Computed values

low-density amorphous InGaZnO4 (5.53 g/cm³), Zn atom (bonded to 4 O; 3.87 Å from the defect) at interstitial H (charge -1; as H on metal; nearest metals In at 1.7 Å, Zn at 2.7 Å, In at 2.7 Å, Zn at 3.9 Å and Ga at 3.9 Å); r2SCAN (remark: not checked against measurements; a learned potential made the glass; usually not the lowest form at this charge; includes a lasting rearrangement of the glass; without the cell's charged background, about 0.2 eV higher per unit of positive charge; with the core hole its sign may differ); initial-state zinc 1s core-electron binding energy minus its mean value in the film without defects -0.12 eV; initial-state Zn 1s core-level binding energy shift relative to the same atom in the defect-free structure -0.12 eV